GGA-PBEsol predicts that Li substituting for Ga in Co3Ga [P63/mmc] (1 in 6) has a density of states within about 0.4 eV of the Fermi level of 1.288 states/eV per atom, a spin polarisation near the Fermi level of -67.34 %, a net spin moment of the cell of 23.89 μB and a largest spin moment on one atom of 1.399 μB.

GGA-PBE predicts that HgIrO3 [Cmcm] (remark: doubtful) has a density of states within about 0.4 eV of the Fermi level of 0.627 states/eV per atom.

LAK gives tetragonal Cu2 Sb1 [P4/nmm] a density of states within about 0.4 eV of the Fermi level of 0.274 states/eV per atom.

GGA-PBEsol gives tetragonal Br1 Cl5 K2 W1 [I4mm] (remark: doubtful) a density of states within about 0.4 eV of the Fermi level of 0.744 states/eV per atom.